Calculations on the neutral F vacancy in F6GeSr [R-3, No. 148] (32-atom simulation cell) with HSE06 hybrid DFT yield a theoretical maximum gap around the Fermi energy of 4.027 eV, a theoretical HOMO-LUMO energy gap ΔE_HL of 2.478 eV, a total spin magnetic moment of the cell of 1 Bohr magnetons and a maximum atom-resolved spin moment of 0.203 Bohr magnetons. With HSE06 hybrid DFT, we obtain for AsF6H2LiO [Imma, No. 74] a theoretical maximum gap around the Fermi energy of 7.103 eV and a theoretical HOMO-LUMO energy gap ΔE_HL of 7.103 eV. With r²SCAN+rVV10, we obtain for the neutral Sn vacancy (next to 4 Ge) in Ge3Sn [C2/m, No. 12] (Sn-rich case, periodic cell with 32 atoms) a ΔE_f of 2.75 eV. With PET-OMat-S (machine-learned potential), we obtain for Ni2Se3 [R-3c, No. 167] a cell volume per atom of 17.4 Å3/atom. Calculations on the Ag2BaS2SiTe2(100) surface [C2, No. 5] (14.2 Å thin film) with HSE12s (remark: doubtful: the cells may differ in a second way, such as a distortion that only some of them made, so their differences needn't come from the stated change) yield a theoretical band-gap energy of 2.06 eV. With r2SCAN meta-GGA, we obtain for the CaGa2In2(100) surface [I4/mmm, No. 139] (9.1 Å thin film) a workfunction of 4.08 eV. Calculations on the neutral Sb vacancy (site 1 of 4) in AlIn2PSb2 [P3m1, No. 156] (48-site supercell, all Δμ = 0 relative to the elemental phases) with PET-OMat-S (machine-learned potential) yield a ΔE_f of 1.90 eV. With PBEsol+DMFT, we obtain for the AlRu2W(110) surface [P4/mmm, No. 123] (4.2 Å thin film) a theoretical band-gap energy of 0.00 eV.